Simulation summary

PET-OMat-S (machine-learned potential) predicts that InGa2BAs4 (space group P3m1, no. 156) has a formation energy from the elements of -0.01 eV per atom.
DFT (r2SCAN) predicts that RbLiTa2O6 (space group P4/mmm) has an average volume per atom of 12.7 Å3/atom.